Calculated properties

[vdW-DF2] Hf3NbRh2 (P4/mmm): calculated band gap = 0.00 eV
[r2SCAN+rVV10] HfSn3O8 (I-42m): volume per atom = 11.3 Å³ per atom
[PET-MAD-S 1.6 (machine-learned potential)] orthorhombic CaAg4P2 (Cmmm), (001) biaxial strain, ε = -0.8%: volume per atom = 18.3 Å³ per atom
[HSE06] orthorhombic ordered Mg0.5Zn0.5Se (Pmn21): ΔH_f = -1.05 eV per atom